SnSi4 (space group C2/m) by GGA-PBEsol → elastic Debye temperature 448.0 K
magnesium sulfide (space group Pmmn) by r²SCAN → density 1.929 g/cm³, mean distance to the nearest neighbour 2.435 Å, lattice constant a 4.038 Å, lattice constant b 12.40 Å, lattice constant c 5.811 Å, mean distance from the S site to its 4 nearest neighbours 2.447 Å; vs experiment: MgS (Fm-3m): density 2.66 g/cm³ (calculated from X-ray cell)
AgTlSe2 (space group R-3m), +2.4% biaxial strain in the (11-20) plane, other dimensions held by PET-MAD-S 1.6 (machine-learned potential) → energy relative to the unstrained cell 10.62 meV/atom, mean in-plane stress, positive in tension 2.837 GPa
VMo3N4 (space group P-6m2) by LDA (remark: doubtful: it includes the strain energy of another functional's geometry) → formation energy -1.0 eV per atom
Ag2CdSiSSe3 (space group Cm), (001)-plane biaxial strain: +1% by HSE06 (remark: without LO-TO splitting) → highest zone-center phonon 476 cm⁻¹
YScAg4 (space group C2/m) by LDA → density of states within about 0.2 eV of the Fermi level 0.399 states/eV per atom
CaAuPdGe2 (space group I-4m2) by SG4 → density of states within about 0.2 eV of the Fermi level 0.446 states/eV per atom
Sn5Si3 (space group Cm) by HSEsol → calculated band gap 0.5 eV
β-gallium oxide (space group C2/m), (001)-plane biaxial strain: -4.5% by r²SCAN → energy relative to the unstrained cell 43.20 meV/atom, mean in-plane stress, positive in tension -13.02 GPa
nitrogen dioxide (space group Im-3) by TASK → calculated band gap 3.6 eV
Rb3YCl6 (space group R-3) by SevenNet-0 (machine-learned potential) → lowest optical phonon at the zone centre (negative if imaginary) 22.37 cm⁻¹
YCuSe2 (space group R-3m) by GGA-PBEsol → lowest optical phonon at the zone centre (negative if imaginary) 53.75 cm⁻¹
CaLa2Ga3 (space group P4/mmm), -2.4% [001] uniaxial strain by BEEF-vdW → volume 26 Å³ per atom
NiAs-type BaO (space group P63/mmc) by HSE06 → lowest optical phonon at the zone centre (negative if imaginary) 77.00 cm⁻¹
Sr2MgAu (space group Amm2) by r²SCAN → formation energy -0.4 eV per atom
Lu2Sn2O7 (space group C2/m) by GGA-PBEsol → volume 15 Å³ per atom
Hf2Pt2TlSb (space group I-42d) by mTASK → hole mass (harmonic mean over directions) 0.282 m_e
Ga3PAs2 (space group Pmm2) by PET-OMat-S+D3(BJ) (machine-learned potential) → formation energy -0.3 eV per atom
MgCd7SSe7 (space group P3m1) by GGA-PBEsol (remark: doubtful) → mean electronic relative permittivity 7.125, mean lattice thermal conductivity at 300 K 4.693 W/(m K), lattice thermal conductivity across the c axis at 300 K 5.202 W/(m K), lattice thermal conductivity along the c axis at 300 K 3.675 W/(m K), mean lattice thermal conductivity at 300 K with a single isotope of each element 4.792 W/(m K), long-wavelength refractive index (mean over directions) 2.669
CaH2CdO2Cl2 (space group P3m1) by r²SCAN (remark: without LO-TO splitting) → highest zone-center phonon 3755 cm⁻¹
Bi2OSe2 (space group Cmc2_1) by PET-OMat-S (machine-learned potential) (remark: without LO-TO splitting) → highest zone-center phonon 451 cm⁻¹
BaGa4Zn3 (space group P4/mmm) by r²SCAN+SOC → volume 20 Å³ per atom
VTa3CN3 (space group P3m1) by vdW-DF2 → volume 11 Å³ per atom
K3Na6As2P (space group Immm) by PET-OMat-S (machine-learned potential) (remark: without LO-TO splitting) → highest zone-center phonon 198 cm⁻¹
Gd3ScO (space group Pm-3m), at 6 gigapascals by GGA-PBEsol (remark: not the ground state; without LO-TO splitting) → highest zone-center phonon 385 cm⁻¹
HfTa2Zr3N6 (space group P-6m2) by r²SCAN+SOC → volume 11 Å³ per atom
In2Ga2PSb3 (space group P3m1) by PET-MAD-S 1.6 (machine-learned potential) → shear modulus (Hill average) 24.29 GPa, Young's modulus (Hill average) 62.43 GPa, elastic constant C11 79.41 GPa, elastic constant C12 33.71 GPa, elastic constant C13 26.54 GPa, elastic constant C33 105.5 GPa
PbSn4Se5 (space group R-3m) by GGA-PBEsol → volume 27 Å³ per atom
Au5Li (space group P4/mmm) by GGA-PBEsol → formation energy -0.2 eV per atom
Be2SnZn2Te5 (space group Imm2) by GGA-PBEsol → hole mass (harmonic mean over directions) 0.705 m_e
In2Ga3BSb6 (space group Pmm2) by GGA-PBEsol → bulk modulus 53 GPa
Ca2Pt3Cu (space group R-3m) by GGA-PBEsol → density of states within about 0.4 eV of the Fermi level 0.502 states/eV per atom